Simulation summary

Calculations on the band of the antisymmetric deformation of CH3 bonded to N (mixed with the scissor of CH2 bonded to C and N; antisymmetric deformation of CH3 bonded to C; the higher in wavenumber of 2 such; 7 modes per cell) at the reacting site after the step Hf(NEtMe)4 → Hf(NEtMe)3* + NEtMe* on clean β-Si3N4(0001) slab (slab model with a cell area of 1.5 nm²) with rev-vdW-DF2 (remark: such values missed their lab check in r2SCAN+rVV10; the product may have lower forms) yield a harmonic wavenumber (intensity-weighted mean) of 1456 cm-1.
Calculations on the band of the symmetric C-H stretch of CH2 bonded to C and N (mixed with the symmetric C-H stretch of CH3 bonded to N; 2 modes per cell) at the reacting site before the step O-H* + O-Hf(NEtMe)3* → (O)2Hf(NEtMe)2* + HNEtMe (earlier: Hf(NEtMe)4 binds at O-H and loses NEtMe as HNEtMe) on amorphous SiO2 with 4.1 OH per nm² (1.5 nm² cell) with r2SCAN+rVV10 (remark: such values missed their lab check in r2SCAN+rVV10; one small patch, and a learned potential made the glass) yield a harmonic wavenumber (intensity-weighted mean) of 2938 cm-1, an anharmonic wavenumber (Morse estimate) of 2800 cm-1 and a harmonic wavenumber with D in place of H of 2136 cm-1.
Calculations on the band of the O-H stretch of OH bonded to two Hf (4 modes per cell) at the reacting site before the step O-H* + HfCl4 → O-HfCl3* + HCl on hydroxylated monoclinic HfO2(001), with 7.6 bridging OH per nm² (1.1 nm² cell) with r2SCAN+rVV10 (remark: such values missed their lab check in r2SCAN+rVV10) yield a harmonic wavenumber (intensity-weighted mean) of 3819 cm-1, an anharmonic wavenumber (Morse estimate) of 3633 cm-1 and a harmonic wavenumber with D in place of H of 2780 cm-1.
With r2SCAN+rVV10, we obtain for the band of the Si-H stretch of SiH2 bonded to two Si (the lower in wavenumber of 2 such; one mode per cell) at the reacting site before the step Cl* + H* → HCl(g) (with one atom from each of two neighbouring top atoms that aren't dimerised (SiH-Cl and SiH-H); each site atom also has an outer H) on Si (001) (2×1 phase, H-capped elsewhere) (slab model with a cell area of 2.4 nm²) a harmonic wavenumber of 2165 cm-1, an anharmonic wavenumber (Morse estimate) of 2086 cm-1 and a harmonic wavenumber with D in place of H of 1553 cm-1.
With DFT (r2SCAN), we obtain for the F(O)–H(i) complex in alpha-Al2O3 (charge 0, C1 symmetry, local vibrational mode: the highest of 3) a harmonic wavenumber of 1814 cm-1, a harmonic wavenumber (80-site cell, one k-point) of 1809 cm-1 and a harmonic wavenumber (D in place of the defect's H) of 1303 cm-1.